| formula | space group | case | functional | remark | result |
|---|---|---|---|---|---|
| HfNbS2Te2 | P3m1, no. 156 | - | rMGGAC | - | electronic density of states near the Fermi level (within about 0.4 eV) 0.452 states/eV per atom |
| Ca4LaLuGe2N2 | P4/mmm, no. 123 | superlattice with a 2 + 2 repeat | r²SCAN | - | calculated band gap 0.00 eV |
| NiSnBi2 | P3m1, no. 156 | - | HSE06 | - | electronic density of states near the Fermi level (within about 0.4 eV) 0.410 states/eV per atom |
| PtIn2 | Fm-3m, no. 225 | - | r²SCAN | - | compression modulus 107 GPa |
| BaSrAg4Pd2 | C2/m, no. 12 | superlattice with a 2 + 2 repeat | GGA-PBEsol | doubtful: differences from other cells or methods may come from unequal k-meshes, smearings or other settings | electronic density of states near the Fermi level (within about 0.4 eV) 0.365 states/eV per atom |
| full-Heusler FeCo2Ge | - | - | PET-OMat-S (machine-learned potential) | - | mean atomic volume 11.8 Å³ per atom |
| Ni3GeTe2 | - | sheet, parallel bilayer, Te-on-Ge stacking | r²SCAN+rVV10 | - | electronic density of states near the Fermi level (within about 0.2 eV) 0.530 states/eV per atom; adhesion energy between the two layers 0.459 J/m2 |
| ZrTiGe2O8 | P2/c | 2 + 2 superlattice | HSE06 | - | calculated band gap 4.58 eV |